Computed values

Formula, Space group, Case, Theory, Remark, Result
CO2 adsorbate on TiN(111) capped with a saturated NH layer in place of the next N layer, -, "intact molecule, surface coverage 1.08 nm^-2", r²SCAN+rVV10, "an idealized termination; at best metastable, as a reacted form is lower in r2SCAN+rVV10", "adsorbate charge state from Bader charge analysis (net charge, electron gain negative) -0.02 e; adsorbate-induced work function change 0.03 eV"
acac* → CH3C(O)CHC(CH2)O* + H* reaction on aluminum/iridium-terminated IrAl(110), -, acac: acetylacetonate, harmonic transition-state theory on optB88-vdW//rev-vdW-DF2, the same calculation in rev-vdW-DF2 missed its lab check on barriers, "lg(k_fwd/s⁻¹) at 200 °C 7.0; lg(k_fwd/s⁻¹) at 300 °C 8.1; lg(k_fwd/s⁻¹) at 400 °C 8.9; log10 of the reverse rate constant in s⁻¹ at 300 °C, per site at unit coverages 3.5"
chlorinated (-111)-oriented slab of monoclinic HfO2 with 9.2 × 10¹⁴ chlorine atoms per cm², -, "reaction Hf* + 4 Cl* + 3 CH3OH(g) → Hf vacancy + HfCl(OCH3)3(g) + 3 HCl(g) at a top Hf atom (originally bonded to 4 O and 3 Cl), 1.31 nm² surface cell", RPBE//r²SCAN+rVV10, r2SCAN+rVV10 missed its lab check on which materials etch; includes the strain of a crowded layer; may include a rearrangement of the surface, total reaction energy per atom removed -1.76 eV
low-density a-InGaZnO4 (ρ = 5.24 g/cm³), -, "O atom (bonded to 3 In; 3.89 Å from the defect) at interstitial H (charge -1; as a hydroxyl; nearest metals In at 2.6 Å, In at 2.6 Å, Ga at 2.7 Å, Ga at 2.8 Å and In at 2.8 Å)", HSE06 on r²SCAN geometries, "such values missed their lab check; a learned potential made the glass; metals trap two of the electrons, and in HSE06 such forms are almost never as stable as charge +1", C_Q(¹⁷O) 5.24 MHz
monoclinic zirconium(IV) oxide, P21/c, "Ge_{Zr} center, charge -1, spin 1/2, about C1 symmetry, nucleus: O with 1 Ge at 1.84 Å and 2 Zr at 2.07 to 2.17 Å, 1.84 Å from the atom with the most spin", r²SCAN on HSE06 geometries, this charge is never the stable one, ¹⁷O nuclear quadrupole coupling e²Qq/h -3.71 MHz; spin-up minus spin-down electron count in the atom's Voronoi cell 0.076 electrons
H-covered InP(001)-2×2, -, "neutral Bi atom on P's site, one H on each dimer, 1.39 nm² cell", HSE06-D3(BJ)//r²SCAN+rVV10, r2SCAN+rVV10 missed its lab check, segregation energy from the ninth atomic layer to the top atomic layer (a covered site) (negative if favourable) 0.05 eV; segregation energy from the ninth atomic layer to the top atomic layer (a threefold site next to one anion) (negative if favourable) -1.08 eV; segregation energy from the ninth atomic layer to the third atomic layer (negative if favourable) -0.62 eV; segregation energy from the ninth atomic layer to the fifth atomic layer (negative if favourable) -0.05 eV; segregation energy from the ninth atomic layer to the seventh atomic layer (negative if favourable) -0.14 eV
Hf0.5Zr0.5O2 (polar orthorhombic Pca2₁) doped with Y on 6.25% of the cation sublattice and charge-balanced by vacancies on 1.56% of O sites, -, "(001)-oriented film, ε = -1% (biaxial), one Hf15Zr15Y2O63 special quasirandom structure, monodomain, x1 along the long cell axis, x3 along P referenced to fluorite", r²SCAN+rVV10, -, piezoelectric tensor component e33 at fixed internal coordinates 0.62 C/m²; internal-strain part of the piezoelectric stress constant e33 -1.78 C/m²; unrelaxed-ion elastic constant C33 440 GPa
bond scission of adsorbed CH3CHCHC that gives CH3CCHC* and H* on rhodium (111), -, -, optB88-vdW//rev-vdW-DF2, the same calculation in rev-vdW-DF2 missed its lab check, reaction barrier measured from the adsorbed reactant 0.67 eV
the aqueous cleavage of the Y-O bond of Y(OH)F(H2O)-OY(OH)2(H2O) (a cluster model of Y2O3) by OH⁻, -, "3 further explicit waters, etchant at 1 mol/L, hydrolysis", ωB97M-V/SMD//B3LYP-D4, "this method missed its lab check; includes the metal's uptake of water; the metal may hold too few waters; forms with a further bridge, which can be much lower, were left out", ΔG of the reactant complex vs. separated reactants (25 °C) -89.5 kJ mol⁻¹; ΔG(separated reactants → TS) at 25 °C for Y–O rupture -47.5 kJ mol⁻¹; free energy of the product complex with respect to the isolated reactants at 25 °C -49.0 kJ mol⁻¹
gaseous MoH(CO)4⁺, -, "singlet, cation of: tetracarbonylhydridomolybdenum", PBE0-D3(BJ)//ωB97X-D3(BJ), -, electronic energy difference (triplet minus singlet) 0.51 eV
gaseous triaz⁻, -, "singlet, anion of: the neutral radical of the 1,3-diisopropyltriazenido ligand", ωB97X-D3(BJ), -, Hirshfeld (stockholder) charge of each CH3 group -0.06 e; Hirshfeld (stockholder) charge of each CH group -0.04 e; Hirshfeld q_min(N) -0.29 e; most positive N net atomic charge by Hirshfeld partitioning -0.12 e
V_O in a stack of (001) m-HfO2 between (001) TaC electrodes, -, "distance to the outermost electrode plane 9.0 Å, interface 1, in HfO2 (monoclinic), coordination 3 Hf, sheet density 7.5×10¹³ cm⁻²", HSE06 hybrid DFT, one site in one model, formal charge state of the defect at the electrode's EF 0.00 e; defect-induced gain in Bader electrons of the electrode 0.00; shortest Hf-Hf distance across the vacancy 3.32 Å
interstitial O in a stack of amorphous Al2O3 between Mo(110) electrodes with 6.2 more O per nm², -, "1.1 Å from the electrode's outer plane at interface 2, 8.9×10¹³ per cm²", r2SCAN meta-GGA, one site in one model; not checked against measurements, "ΔEf at the gate-electrode Fermi level, O2 molecules as reference -4.11 eV"
amorphous InGaO_x (In/Ga = 1/1), -, "O atom (bonded to 1 In and 2 Ga; 3.46 Å from the defect) at an O vacancy holding one H (charge +1; as H on metal; the missing O was bonded to 4 In; nearest metals In at 2.2 Å, In at 2.3 Å, In at 2.4 Å, In at 2.5 Å and In at 3.7 Å)", r2SCAN meta-GGA, "not checked against measurements; a learned potential made the glass; without the cell's charged background, about 0.2 eV higher per unit of positive charge; with the core hole its sign may differ", initial-state O 1s core-level shift (CLS) from the mean O binding energy in the defect-free film 0.59 eV; initial-state O 1s core-level binding energy shift relative to the same atom in the defect-free structure 0.20 eV
amorphous In2O3, -, "In atom (bonded to 5 O; 2.23 Å from the defect) at an O vacancy (charge 0; the missing O was bonded to 4 In; nearest metals In at 1.6 Å, In at 1.8 Å, In at 2.2 Å, In at 2.5 Å and In at 3.6 Å)", r2SCAN meta-GGA, "such values missed their lab check, which had only other elements; a learned potential made the glass", ¹¹⁵In quadrupolar coupling constant C_Q -156 MHz; η (EFG) 0.20
otherwise H-covered Si(001)-2×1, -, "reaction SiH3CH3(g) → SiH2CH3* + H* (dissociative adsorption) at the two atoms of one dimer (bare Si and bare Si), 2.36 nm² cell", transition-state theory on HSE06-D3(BJ)//r²SCAN+rVV10 with a ωB97M-V cluster correction, r2SCAN+rVV10 missed its lab check on barriers, "log rate (base 10, s⁻¹ per free site) with the gas at 1 Torr as the initial state, at 400 °C 2.5; log rate (base 10, s⁻¹ per free site) with the gas at 1 Torr as the initial state, at 600 °C 2.3; log rate (base 10, s⁻¹ per free site) with the gas at 1 Torr as the initial state, at 800 °C 2.3; log rate (base 10, s⁻¹ per free site) with the gas at 1 Torr as the initial state, at 1000 °C 2.2; log10[k(400 °C)/s⁻¹], starting from the adsorbed state 9.5; log10[k(600 °C)/s⁻¹], starting from the adsorbed state 10.0"